When the band of the C-H stretch of CH2 bonded to C and two Ru (the higher in wavenumber of 2 such; one mode per cell) at the reacting site after the step ZnEt2 → ZnEt* + Et* on ruthenium(0001) carrying a quarter monolayer of oxygen in hcp hollows, (2×2) (slab model with a cell area of 1.0 nm²) is calculated with DFT (PBEsol) (remark: such values missed their lab check in r2SCAN+rVV10; the product may have lower forms), the harmonic vibrational wavenumber ν̃ is 2957 cm^-1. When As on Ge's site next to interstitial F in diamond-cubic Ge (Fd-3m) (at the measured lattice, charge 0, C3v symmetry, local vibrational mode: the only one, mainly a stretch of Ge-F) is calculated with RPBE (remark: the cell may be too small), the harmonic vibrational frequency (64-site supercell, single k-point) is 304 cm^-1.